Simulation summary

compound	space group	case	method	remark	result
tiemannite (mercuric selenide)	-	+1.5% biaxial strain parallel to (001), zero out-of-plane strain	LDA	-	lowest optical phonon frequency at Γ (imaginary shown as negative) 121.7 cm-1
FeCo2Pt2	I4/mmm	-	EAM (force field)	doubtful: it relaxed to a cell whose proportions differ from the given one's by over 8%	lowest optical phonon frequency at Γ (imaginary shown as negative) 89.83 cm-1
W2MoSi6	C2/m	biaxial ε_∥ = -1%, (010) plane	PBEsol	-	lowest optical phonon frequency at Γ (imaginary shown as negative) 131.7 cm-1
CsKBrI	P4mm	-1% biaxial strain in the (100) plane	PBEsol	-	lowest optical phonon frequency at Γ (imaginary shown as negative) 22.66 cm-1; ⟨ε_∞⟩ 2.747; static refractive index n(0) averaged over directions 1.657
PdCu5Sn6	P-3m1	-	PET-OMAD-S (machine-learned potential)	-	lowest optical phonon frequency at Γ (imaginary shown as negative) 47.93 cm-1
RuNiGeSi	P4mm	-	PBEsol	-	lowest optical phonon frequency at Γ (imaginary shown as negative) 114.3 cm-1
thallium bismuth sulfide	R-3m	-3.6% [11-20] uniaxial strain	PBEsol	-	lowest optical phonon frequency at Γ (imaginary shown as negative) 42.81 cm-1
wurtzite indium(III) antimonide	-	+1.5% [1-100] uniaxial strain	PBEsol	doubtful: differences from other cells or methods may come from unequal k-meshes, smearings or other settings	lowest optical phonon frequency at Γ (imaginary shown as negative) 27.64 cm-1
YAl3O6	R3	-3.6% [0001] uniaxial strain	MACE-MPA-0 (machine-learned potential)	-	lowest optical phonon frequency at Γ (imaginary shown as negative) 150.0 cm-1
molybdenum disulphide	-	atomically thin sheet, uniaxial ε = +1% along the shortest lattice translation	MACE-MPA-0 (machine-learned potential)	-	lowest optical phonon frequency at Γ (imaginary shown as negative) 251.5 cm-1
δ′-NbN	P63/mmc	+1.6% biaxial strain in the (0001) plane, other dimensions held	PBEsol	-	lowest optical phonon frequency at Γ (imaginary shown as negative) 159.0 cm-1
LuScAl2O6	Fm-3m	-	PBE	-	lowest optical phonon frequency at Γ (imaginary shown as negative) -357.4 cm-1
ordered Ge0.75Si0.25	R3m	biaxial ε_∥ = -2%, (10-10) plane	PET-OMAD-S (machine-learned potential)	-	lowest optical phonon frequency at Γ (imaginary shown as negative) 60.87 cm-1
GeSi3C6	Cm	-	MACE-MPA-0 (machine-learned potential)	doubtful: this method may have relaxed the cell to another structure than the given one	lowest optical phonon frequency at Γ (imaginary shown as negative) 94.91 cm-1
TaMoN2	P-6	-	PET-OMat-S (machine-learned potential)	-	lowest optical phonon frequency at Γ (imaginary shown as negative) 136.8 cm-1
MnCoB2	P21/m	-	MACE-MPA-0 (machine-learned potential)	not the ground state	lowest optical phonon frequency at Γ (imaginary shown as negative) 169.0 cm-1